* TiN(111), with a full layer of F in the places of the next N, MoCl5 adsorbed, 0.93 nm² cell, gas at 10 Pa: transition-state theory on r²SCAN+rVV10 (remark: not checked against measurements) log10 of the equilibrium fractional coverage by the intact molecule, ignoring reactions (250 °C) -5.6
* OH-terminated monoclinic HfO2(-111) (2.3 terminal and 2.3 bridging OH nm⁻²), (cyclopentadienyl)tris(dimethylamido)hafnium adsorbed, 10 Pa gas pressure, 1.31 nm² cell: transition-state theory on optB88-vdW//r²SCAN+rVV10 (remark: not checked against measurements) log10 of the equilibrium fractional coverage by the intact molecule, ignoring reactions (250 °C) -6.1
* Ru (0001), bare, bis(ethylcyclopentadienyl)ruthenium adsorbed on a full inhibitor layer of butyl(dimethylamino)dimethylsilane (bound by SiMe2(nBu)(NMe2) → SiC8H20N* + ½ H2; 1.9 per nm²), less one molecule per cell,, 10 Pa gas pressure, 1.57 nm² cell: transition-state theory on rev-vdW-DF2//r²SCAN+rVV10 (remark: not checked against measurements; the inhibitors move aside, over an unknown barrier; with estimated vibrations) log10 of the equilibrium fractional coverage by the intact molecule, ignoring reactions (250 °C) -5.4
* wurtzite CoO(0001) with 5.7 bridging OH per nm² (a model of native cobalt oxide), H2 adsorbed on a full inhibitor layer of 3-hexyne (bound by hexyne + H* → C6H11*; 2.8 per nm²), 10 Pa gas pressure, 1.40 nm² cell: transition-state theory on HSE06-D3(BJ)//r²SCAN+rVV10 (remark: r2SCAN+rVV10 missed its lab check on layers' densities and losses) log10 of the equilibrium fractional coverage by the intact molecule, ignoring reactions (250 °C) -6.2